Relaxed structures from a DFT study of Zn on Ga's site at the threading screw (c-type) dislocation in GaN (P63mc)

They can include metastable forms and reference structures, such as a clean host or a free molecule. Learned potentials proposed many of the starting structures, and made any amorphous part.

The defect in the dipole's cell (Ga335N336Zn, charge +1, net moment 2 μB), relaxed in r2SCAN:
672
Lattice="17.5781 -19.2567 2.5678 20.6375 19.2567 -2.5087 0 0 10.3674" pbc="T T T"
N 15.377 13.3 -1.393
N 16.967 10.534 -1.341
N 23.314 10.561 -1.302
N 24.893 13.331 -1.29
N 20.139 10.552 -1.243
N 18.542 13.315 -1.189
N 21.718 13.325 -1.16
N 23.286 16.095 -0.988
Ga 13.753 8.695 -0.919
Ga 26.525 8.728 -0.882
N 20.106 16.087 -0.946
Ga 15.347 11.449 -0.802
Ga 15.35 5.949 -0.661
Ga 24.932 5.983 -0.672
Ga 16.945 8.701 -0.686
Ga 23.333 8.726 -0.665
Ga 24.925 11.477 -0.73
Ga 20.139 8.716 -0.599
Ga 18.536 11.46 -0.62
Ga 21.731 11.47 -0.597
Ga 16.931 14.211 -0.573
Ga 18.547 5.962 -0.512
Ga 21.739 5.976 -0.513
Ga 20.123 14.214 -0.46
Ga 23.317 14.222 -0.508
Ga 16.96 3.213 -0.332
Ga 20.152 3.223 -0.283
Ga 23.336 3.241 -0.348
N 4.248 3.238 -0.245
Ga 18.508 16.962 -0.24
Ga 21.696 16.966 -0.223
Ga 12.202 0.471 0.012
Ga 15.389 0.468 -0.015
Ga 18.575 0.471 -0.002
Ga 21.751 0.482 0.005
Ga 24.902 0.515 -0.029
N 32.865 3.26 -0.005
N 7.494 3.225 0.068
N 9.268 0.379 0.241
Ga 2.628 2.287 0.237
Ga 23.385 -2.267 0.375
Ga 5.822 2.285 0.362
Ga 34.448 2.274 0.393
N 28.256 -3.171 0.484
Ga 13.827 -2.282 0.474
N 9.051 5.946 0.505
N 31.228 5.973 0.492
Ga 26.57 -2.252 0.615
Zn 31.268 2.417 0.737
N 29.488 3.268 0.71
N 10.62 8.7 0.695
N 29.655 8.739 0.744
Ga 24.979 -5.022 0.779
N 8.947 -3.144 0.776
N 10.734 3.21 0.817
N 7.428 -5.922 0.921
Ga 12.244 -5.025 0.903
Ga 10.637 -2.255 0.927
Ga 9.046 2.385 0.88
Ga 7.391 5.031 0.878
Ga 32.885 5.031 0.854
N 28.05 5.993 0.945
N 12.222 5.941 0.971
N 13.794 8.694 1.037
Ga 10.65 -7.769 1.142
Ga 26.567 -7.79 1.078
N 31.37 -3.167 1.15
N 26.48 8.743 1.073
Ga 28.151 -5.011 1.185
Ga 8.985 7.777 1.15
N 15.39 11.439 1.151
N 24.896 11.502 1.225
N 5.81 -3.161 1.319
N 26.489 3.171 1.349
Ga 29.696 5.056 1.347
N 15.375 5.918 1.295
N 24.905 5.956 1.282
N 16.966 8.686 1.268
N 23.315 8.722 1.289
N 18.553 11.464 1.334
Ga 29.739 -7.797 1.444
Ga 9.061 -4.986 1.362
N 13.801 3.137 1.435
Ga 10.583 5.027 1.393
N 18.556 5.931 1.443
N 21.734 5.946 1.441
N 20.14 8.706 1.355
N 21.725 11.481 1.357
N 16.973 14.225 1.38
N 23.305 14.255 1.447
Ga 7.477 -7.769 1.501
N 34.507 -3.164 1.519
Ga 12.165 7.784 1.535
N 20.134 14.238 1.494
Ga 29.739 -2.218 1.554
N 16.975 3.164 1.625
N 23.336 3.181 1.609
Ga 28.109 7.822 1.557
Ga 13.758 10.531 1.644
Ga 31.326 -5.043 1.683
N 7.164 -0.37 1.676
N 28.277 0.371 1.674
N 20.158 3.177 1.673
Ga 26.519 10.574 1.72
N 18.541 16.996 1.713
N 21.707 17.003 1.732
Ga 5.872 -5.031 1.786
N 4.159 -0.39 1.812
Ga 26.533 5.063 1.823
Ga 15.35 7.781 1.837
Ga 15.37 13.252 1.838
Ga 7.392 -2.257 1.893
N 1.012 -0.407 1.857
N 32.843 -0.356 1.873
N 36.048 -0.405 1.923
N 15.413 0.396 1.942
N 24.983 0.411 1.933
Ga 28.147 2.333 1.852
Ga 13.755 5.028 1.866
Ga 24.932 7.814 1.851
Ga 16.952 10.525 1.89
Ga 23.333 10.561 1.927
Ga 24.924 13.321 1.938
N 12.246 0.296 1.968
N 18.592 0.418 1.954
N 21.781 0.424 1.962
Ga 18.548 7.789 1.994
Ga 21.74 7.805 2
Ga 20.14 10.546 1.987
Ga 18.541 13.286 2.039
N 29.533 -0.273 2.054
Ga 12.229 2.229 2.052
Ga 16.954 5.041 2.093
Ga 23.341 5.06 2.082
Ga 21.73 13.303 2.069
Ga 4.241 -2.28 2.192
Ga 32.896 -2.281 2.154
N 2.616 2.351 2.193
Ga 20.149 5.05 2.159
Ga 23.315 16.058 2.239
N 15.403 -16.032 2.314
N 18.61 -16.024 2.255
N 17.018 -2.335 2.271
N 20.211 -2.326 2.254
N 23.415 -2.325 2.333
Ga 8.797 0.346 2.319
Ga 15.385 2.289 2.312
Ga 24.942 2.317 2.276
N 5.804 2.376 2.312
Ga 20.122 16.043 2.281
N 13.836 -2.358 2.425
Ga 18.568 2.3 2.391
Ga 21.754 2.309 2.389
N 34.426 2.352 2.359
N 17.002 -13.288 2.505
N 20.212 -13.286 2.513
N 18.615 -5.069 2.479
N 21.813 -5.064 2.528
N 18.609 -10.548 2.606
N 17.013 -7.808 2.627
N 20.214 -7.807 2.613
N 15.419 -5.077 2.579
N 26.646 -2.342 2.59
Ga 2.591 0.462 2.594
Ga 5.708 0.472 2.594
N 13.8 -13.27 2.66
N 23.425 -13.293 2.694
N 15.407 -10.543 2.685
N 21.816 -10.548 2.683
N 25.011 -5.053 2.734
Ga 13.849 -0.459 2.745
Ga 17.008 -0.453 2.693
Ga 20.185 -0.446 2.694
Ga 23.37 -0.436 2.717
Ga 26.561 -0.434 2.73
Ga 34.465 0.454 2.689
Ga 37.642 0.455 2.67
Ga 31.342 0.609 2.655
Ga 17.013 -16.974 2.808
N 13.812 -7.81 2.794
N 23.414 -7.803 2.752
N 8.966 2.259 2.844
N 31.183 2.479 2.776
N 7.424 5.053 2.831
N 32.848 5.097 2.816
N 25.016 -10.555 2.916
N 12.2 -10.53 2.914
N 12.23 -5.084 2.856
N 10.679 -2.405 2.89
N 26.602 -7.803 3.034
Ga 18.617 -3.201 2.971
Ga 21.801 -3.193 3.007
Ga 4.197 3.211 2.982
Ga 15.416 -14.226 3.128
Ga 18.605 -14.221 3.062
N 10.609 -7.765 3.099
N 28.201 -5.067 3.143
Ga 15.445 -3.209 3.06
Ga 10.737 -0.524 3.09
N 9.031 7.763 3.108
Ga 21.79 -14.221 3.151
Ga 17.015 -11.47 3.238
Ga 20.2 -11.467 3.24
Ga 17.028 -5.959 3.199
Ga 20.208 -5.953 3.177
Ga 24.995 -3.173 3.18
Ga 15.432 -8.714 3.341
Ga 18.613 -8.712 3.254
Ga 21.796 -8.709 3.32
Ga 23.389 -5.946 3.306
N 9.009 -4.985 3.323
Ga 7.372 3.176 3.281
Ga 32.867 3.225 3.255
N 29.624 5.059 3.306
Ga 13.832 -11.458 3.392
Ga 23.383 -11.47 3.403
N 29.785 -7.804 3.4
Ga 13.853 -5.97 3.38
Ga 12.303 -3.237 3.355
N 10.628 4.97 3.355
Ga 24.973 -8.716 3.536
N 7.432 -7.748 3.458
N 29.921 -2.478 3.494
N 12.205 7.75 3.493
N 28.065 7.808 3.514
Ga 12.239 -8.699 3.571
Ga 26.554 -5.959 3.601
N 31.412 -5.088 3.632
N 13.791 10.525 3.6
Ga 10.652 -11.46 3.689
Ga 10.654 -5.93 3.725
N 5.842 -4.976 3.745
Ga 28.184 -3.245 3.705
Ga 8.978 5.924 3.73
Ga 31.29 5.96 3.714
N 26.485 10.571 3.675
N 27.974 2.25 3.805
N 13.799 4.986 3.823
N 26.47 5.041 3.78
N 15.379 7.762 3.792
N 24.899 7.803 3.806
N 16.967 10.533 3.843
N 15.377 13.298 3.791
Ga 9.063 -8.688 3.905
Ga 28.15 -8.719 3.867
N 7.426 -2.167 3.852
Ga 29.659 3.228 3.898
N 18.556 7.778 3.947
Ga 10.573 8.694 3.922
N 20.139 10.551 3.94
N 23.313 10.563 3.882
N 24.892 13.333 3.894
Ga 29.749 -5.977 4.032
Ga 9.074 -3.164 3.981
N 12.244 2.181 3.998
Ga 10.572 3.145 4.011
N 16.971 5.011 4.047
N 23.311 5.037 4.036
N 21.728 7.793 3.953
Ga 29.703 8.728 3.97
N 18.544 13.311 3.994
N 21.718 13.325 4.024
Ga 7.475 -5.927 4.148
N 32.98 -2.268 4.1
N 4.25 -2.232 4.148
Ga 29.753 -0.699 4.123
N 20.145 5.025 4.112
N 24.881 2.28 4.228
Ga 12.158 5.932 4.199
Ga 28.11 5.986 4.176
N 20.109 16.084 4.237
N 23.286 16.095 4.196
N 15.386 2.247 4.266
N 18.564 2.264 4.345
N 21.734 2.273 4.343
Ga 13.752 8.695 4.265
Ga 26.52 8.736 4.303
Ga 31.394 -3.313 4.399
Ga 15.347 11.448 4.382
Ga 5.889 -3.176 4.544
N 2.639 0.501 4.546
N 5.847 0.533 4.527
Ga 15.349 5.949 4.522
Ga 24.926 5.988 4.511
Ga 16.944 8.701 4.498
Ga 23.331 8.728 4.518
Ga 24.923 11.48 4.454
N 16.979 -0.489 4.648
N 20.164 -0.482 4.648
N 34.482 0.485 4.643
N 37.663 0.492 4.624
Ga 26.509 3.257 4.571
Ga 20.138 8.716 4.585
Ga 18.537 11.458 4.564
Ga 21.73 11.47 4.587
Ga 16.933 14.205 4.61
Ga 34.522 -3.232 4.743
N 13.774 -0.504 4.702
N 23.324 -0.481 4.67
N 26.423 -0.475 4.69
N 31.288 0.403 4.651
Ga 13.751 3.202 4.657
Ga 18.546 5.962 4.672
Ga 21.736 5.978 4.67
Ga 20.124 14.213 4.724
Ga 23.317 14.223 4.676
N 16.999 -16.916 4.765
Ga 23.327 3.244 4.836
N 18.601 -3.225 4.926
Ga 7.495 -0.41 4.915
Ga 28.003 0.551 4.895
N 4.247 3.238 4.939
Ga 16.958 3.213 4.852
Ga 20.148 3.225 4.901
Ga 18.51 16.956 4.944
N 18.603 -14.175 5.017
N 15.393 -3.228 5.016
N 21.807 -3.223 4.963
Ga 4.248 -0.451 5.045
Ga 21.696 16.965 4.961
N 15.403 -14.177 5.085
N 21.801 -14.169 5.104
N 20.213 -5.964 5.131
N 25.017 -3.22 5.14
Ga 1.047 -0.46 5.085
Ga 32.888 -0.507 5.074
Ga 36.075 -0.473 5.149
N 10.458 -0.39 5.073
N 17.006 -11.441 5.192
N 20.209 -11.439 5.193
N 18.611 -8.702 5.207
N 17.006 -5.964 5.153
Ga 12.201 0.471 5.196
Ga 15.387 0.469 5.169
Ga 18.571 0.471 5.182
Ga 21.742 0.483 5.188
Ga 24.884 0.517 5.159
N 32.826 3.229 5.218
N 13.806 -11.432 5.346
N 15.406 -8.699 5.295
N 21.816 -8.706 5.274
N 13.796 -5.958 5.336
N 23.42 -5.965 5.262
N 12.167 -3.203 5.318
N 7.494 3.225 5.252
N 23.411 -11.454 5.357
N 9.266 0.383 5.423
Ga 2.628 2.288 5.42
Ga 15.408 -16.056 5.536
Ga 18.596 -16.05 5.483
N 12.199 -8.694 5.528
N 25.015 -8.722 5.492
Ga 17.009 -2.283 5.5
Ga 20.195 -2.279 5.482
Ga 5.822 2.285 5.546
N 10.607 -11.451 5.647
N 26.616 -5.965 5.56
Ga 23.379 -2.267 5.557
Ga 34.466 2.265 5.579
Ga 17.01 -13.301 5.734
Ga 20.192 -13.296 5.741
N 10.589 -5.929 5.685
Ga 18.612 -5.034 5.709
N 28.238 -3.187 5.662
Ga 13.826 -2.282 5.657
N 9.051 5.945 5.689
N 31.231 5.97 5.673
Ga 18.607 -10.544 5.836
N 28.197 -8.732 5.825
Ga 20.204 -7.789 5.843
Ga 15.427 -5.036 5.809
Ga 21.797 -5.031 5.757
Ga 26.557 -2.252 5.791
Ga 13.835 -13.29 5.885
Ga 23.375 -13.306 5.92
Ga 15.426 -10.541 5.915
Ga 21.792 -10.545 5.912
N 9.018 -8.692 5.862
Ga 17.02 -7.789 5.858
Ga 31.274 2.272 5.856
N 29.588 3.211 5.854
N 10.619 8.698 5.878
N 29.657 8.735 5.927
Ga 13.834 -7.788 6.024
Ga 23.389 -7.79 5.981
N 29.789 -5.96 5.989
Ga 24.976 -5.025 5.962
N 8.947 -3.142 5.96
N 10.734 3.209 6.001
Ga 32.88 5.035 6.049
Ga 24.977 -10.559 6.144
Ga 12.24 -10.538 6.142
N 7.427 -5.92 6.105
Ga 12.244 -5.024 6.087
Ga 10.636 -2.255 6.113
Ga 9.045 2.385 6.064
Ga 7.391 5.031 6.061
N 28.072 5.966 6.132
N 12.222 5.94 6.155
N 13.794 8.692 6.22
Ga 10.65 -7.767 6.326
Ga 26.564 -7.794 6.261
N 31.367 -3.168 6.332
Ga 8.984 7.776 6.334
N 26.488 8.733 6.258
N 15.391 11.436 6.335
Ga 28.143 -5.023 6.366
N 24.899 11.498 6.409
Ga 9.061 -4.985 6.546
N 5.81 -3.16 6.503
N 26.513 3.169 6.532
Ga 29.721 5.026 6.522
N 15.375 5.918 6.479
N 24.911 5.953 6.467
N 16.967 8.684 6.452
N 20.142 8.705 6.539
N 23.317 8.72 6.473
N 18.554 11.462 6.518
N 21.726 11.48 6.541
Ga 29.739 -7.799 6.627
N 13.801 3.136 6.619
Ga 10.583 5.026 6.578
N 18.557 5.931 6.627
N 21.736 5.946 6.625
N 16.974 14.219 6.564
N 23.305 14.254 6.631
Ga 7.476 -7.767 6.685
N 34.513 -3.175 6.699
Ga 29.703 -2.246 6.707
Ga 12.165 7.784 6.719
Ga 28.118 7.807 6.739
N 20.134 14.238 6.678
N 16.976 3.164 6.809
N 23.341 3.182 6.793
Ga 13.758 10.53 6.828
Ga 31.324 -5.045 6.867
N 7.164 -0.369 6.86
N 28.221 0.369 6.87
N 20.16 3.177 6.857
Ga 26.522 10.568 6.903
N 18.536 16.994 6.898
N 21.706 17.003 6.916
Ga 5.872 -5.03 6.97
N 1.016 -0.409 7.041
N 4.16 -0.39 6.996
N 32.876 -0.387 7.04
Ga 28.163 2.319 7.028
Ga 13.755 5.028 7.05
Ga 26.539 5.058 7.006
Ga 15.35 7.78 7.02
Ga 24.934 7.811 7.035
Ga 15.37 13.248 7.022
Ga 7.392 -2.256 7.077
N 36.058 -0.412 7.108
N 15.412 0.395 7.125
N 18.59 0.418 7.138
N 21.777 0.424 7.146
N 24.97 0.414 7.121
Ga 16.953 10.523 7.074
Ga 23.334 10.56 7.111
Ga 24.925 13.319 7.122
N 29.462 -0.302 7.248
N 12.245 0.295 7.152
Ga 12.229 2.227 7.236
Ga 18.548 7.789 7.178
Ga 21.742 7.804 7.184
Ga 20.141 10.545 7.171
Ga 18.542 13.284 7.223
Ga 32.903 -2.301 7.336
Ga 16.955 5.041 7.277
Ga 20.151 5.05 7.343
Ga 23.344 5.06 7.267
Ga 21.73 13.302 7.253
N 18.609 -16.023 7.438
Ga 4.241 -2.28 7.376
N 20.209 -2.326 7.438
N 2.619 2.35 7.377
Ga 23.314 16.058 7.423
N 15.398 -16.026 7.494
N 17.017 -2.335 7.455
N 23.41 -2.324 7.516
Ga 8.798 0.347 7.504
Ga 15.385 2.289 7.496
Ga 24.949 2.318 7.458
N 34.452 2.338 7.535
N 5.805 2.377 7.496
Ga 20.119 16.044 7.465
N 13.835 -2.358 7.609
Ga 18.569 2.3 7.575
Ga 21.757 2.309 7.572
N 17.001 -13.288 7.689
N 20.212 -13.286 7.696
N 18.614 -5.07 7.663
N 21.811 -5.064 7.711
N 13.795 -13.282 7.843
N 18.609 -10.548 7.789
N 17.012 -7.81 7.811
N 20.213 -7.807 7.797
N 15.418 -5.077 7.763
N 26.636 -2.341 7.769
Ga 2.593 0.462 7.778
Ga 5.709 0.473 7.777
N 31.255 2.394 7.846
N 23.425 -13.294 7.878
N 15.405 -10.547 7.869
N 21.816 -10.548 7.867
N 23.413 -7.804 7.936
N 25.007 -5.054 7.918
Ga 13.848 -0.459 7.929
Ga 17.007 -0.453 7.877
Ga 20.183 -0.446 7.878
Ga 23.366 -0.435 7.9
Ga 26.554 -0.43 7.901
Ga 34.476 0.441 7.877
Ga 31.376 0.52 7.863
Ga 37.647 0.453 7.854
Ga 17.013 -16.973 7.99
N 13.812 -7.811 7.978
N 12.23 -5.086 8.039
N 8.966 2.261 8.028
N 7.424 5.054 8.015
N 32.849 5.088 7.996
N 25.015 -10.557 8.099
N 12.2 -10.533 8.098
N 10.679 -2.408 8.075
Ga 18.605 -14.221 8.247
N 26.598 -7.81 8.217
Ga 15.445 -3.209 8.244
Ga 18.616 -3.201 8.155
Ga 21.799 -3.193 8.19
Ga 4.198 3.212 8.165
Ga 15.417 -14.225 8.315
Ga 21.79 -14.221 8.334
N 10.609 -7.767 8.283
N 28.189 -5.085 8.324
Ga 10.733 -0.527 8.275
N 9.032 7.763 8.292
Ga 17.015 -11.47 8.422
Ga 20.2 -11.467 8.424
Ga 18.613 -8.713 8.438
Ga 17.027 -5.96 8.383
Ga 20.207 -5.953 8.361
Ga 24.99 -3.174 8.362
Ga 32.892 3.207 8.43
Ga 15.431 -8.717 8.525
Ga 21.795 -8.71 8.504
Ga 23.386 -5.947 8.489
N 9.009 -4.986 8.507
Ga 12.303 -3.238 8.539
Ga 7.373 3.177 8.464
N 10.628 4.97 8.539
N 29.647 5.01 8.484
Ga 13.83 -11.464 8.575
Ga 23.382 -11.471 8.587
N 7.433 -7.751 8.642
N 29.784 -7.808 8.584
Ga 13.853 -5.972 8.563
N 29.894 -2.538 8.647
Ga 24.97 -8.719 8.72
N 12.206 7.751 8.677
N 28.073 7.791 8.695
Ga 12.239 -8.702 8.755
Ga 26.546 -5.968 8.787
N 31.411 -5.099 8.815
N 13.792 10.526 8.784
Ga 10.652 -11.463 8.874
Ga 10.654 -5.932 8.909
N 5.842 -4.978 8.928
Ga 28.156 -3.268 8.886
Ga 8.978 5.924 8.914
Ga 31.296 5.948 8.901
N 26.488 10.565 8.858
N 7.426 -2.169 9.036
N 28.007 2.234 8.986
N 13.799 4.986 9.007
N 26.479 5.03 8.962
N 15.38 7.762 8.976
N 24.902 7.797 8.99
Ga 9.063 -8.692 9.089
Ga 28.148 -8.722 9.051
Ga 29.691 3.196 9.144
N 18.557 7.778 9.131
N 21.73 7.792 9.137
Ga 10.573 8.695 9.106
Ga 29.746 -5.982 9.215
Ga 9.074 -3.166 9.164
N 12.244 2.181 9.182
Ga 10.571 3.144 9.193
N 16.972 5.01 9.231
N 23.316 5.035 9.22
Ga 29.704 8.723 9.155
Ga 7.475 -5.929 9.332
N 32.976 -2.289 9.281
N 4.249 -2.232 9.332
Ga 29.74 -0.775 9.251
N 20.147 5.025 9.296
N 15.388 2.247 9.45
N 24.896 2.278 9.409
Ga 12.158 5.932 9.382
Ga 28.122 5.968 9.36
N 18.566 2.264 9.529
N 21.74 2.273 9.526
Ga 31.387 -3.323 9.581
Ga 5.888 -3.177 9.727
N 2.636 0.5 9.731
N 5.846 0.532 9.711
N 16.982 -0.489 9.832
N 20.17 -0.482 9.833
N 31.224 0.279 9.774
N 34.453 0.477 9.831
N 37.655 0.489 9.809
Ga 13.752 3.202 9.841
Ga 26.524 3.253 9.761
N 17.006 -16.917 9.946
Ga 34.518 -3.236 9.927
N 13.775 -0.504 9.886
N 23.339 -0.48 9.855
N 26.464 -0.469 9.87
N 18.603 -3.225 10.11
N 21.811 -3.222 10.147
Ga 7.496 -0.412 10.097
Ga 28.016 0.585 10.09
N 18.604 -14.175 10.201
N 15.394 -3.229 10.2
Ga 4.247 -0.451 10.229
N 15.404 -14.18 10.27
N 21.802 -14.169 10.288
N 17.007 -5.964 10.337
N 20.215 -5.963 10.315
N 25.027 -3.214 10.325
Ga 1.042 -0.461 10.269
Ga 32.854 -0.516 10.268
Ga 36.06 -0.472 10.332
N 10.461 -0.394 10.259
N 17.006 -11.441 10.376
N 20.209 -11.439 10.377
N 18.611 -8.702 10.391
N 23.423 -5.963 10.446
N 23.412 -11.452 10.541
N 13.806 -11.436 10.529
N 15.406 -8.7 10.478
N 21.817 -8.705 10.458
N 13.796 -5.959 10.52
N 12.168 -3.204 10.502
Ga 15.419 -16.06 10.725
Ga 18.599 -16.05 10.667
N 12.198 -8.697 10.712
N 25.016 -8.72 10.676
N 26.621 -5.96 10.746
Ga 17.01 -2.283 10.684
Ga 20.198 -2.279 10.666
N 10.607 -11.461 10.831
Ga 17.011 -13.301 10.919
Ga 20.192 -13.296 10.925
N 10.589 -5.931 10.868
Ga 18.612 -5.034 10.893
Ga 21.798 -5.03 10.941
Ga 18.607 -10.544 11.02
N 9.019 -8.696 11.045
N 28.198 -8.731 11.008
Ga 17.02 -7.789 11.042
Ga 20.205 -7.788 11.027
Ga 15.427 -5.037 10.993
Ga 13.834 -13.295 11.072
Ga 23.375 -13.305 11.104
Ga 15.425 -10.543 11.099
Ga 21.793 -10.544 11.096
Ga 13.833 -7.789 11.208
Ga 23.39 -7.789 11.165
N 29.791 -5.959 11.172
Ga 24.977 -10.557 11.328
Ga 12.239 -10.542 11.325
